crystal & symmetry & system & functional & result \\
\hline
(11-20)-oriented ordered In0.5Ga0.5P0.5Sb0.5 surface & P3m1, no. 156 & 6.3 Å film & GGA-PBEsol & electron affinity 4.69 eV \\
3R-LaCuO2 & - & W(La), 1 in 8 & GGA-PBEsol & substitution energy 7.39 eV \\
HfSSe & - & sheet & GGA-PBEsol & ionization potential 5.70 eV \\
Hg3SeTe2 & Imm2, no. 44 & - & GGA-PBEsol & volume 32.5 Å³ per atom \\